compound	symmetry	method	shear modulus [GPa]	Young's modulus [GPa]
trigonal K3Na(SeS)(CO3)	P3m1	r²SCAN	10	25
orthorhombic Y3TcO7	C2221	r²SCAN	76	197
monoclinic Rb3Y2(AsO4)3	C2	r²SCAN	35	88
tetragonal Pt8ReO4(PO4)(SO4)6	P-4	r²SCAN	15	38
Sr2Bi3RuO12	P-1	r²SCAN	60	153
trigonal Tl3LuCd4Zn6Mn2Sc2S18	P-3m1	r²SCAN	26	67
Ta5AuC4	R-3m	r²SCAN	137	352
triclinic Sb3SeS3	P-1	r²SCAN+rVV10	10	24
orthorhombic ZrFe4Si2	Pnnm	r²SCAN	75	193
orthorhombic NaSrAuHgAs2	Pmma	GGA-PBEsol	22	57
orthorhombic Mo2MnAl2B2	Cmmm	r²SCAN	123	303
orthorhombic V2ZnB3	Cmcm	GGA-PBEsol	143	351
hexagonal ZrCoGe	P-62m	r²SCAN	88	222
Hf2Ti2C3	C2/m	r²SCAN	151	359
triclinic Be2Al6O11	P-1	r²SCAN	159	385
Cd4Zn7CoMo12O48	P1	r²SCAN+U	24	64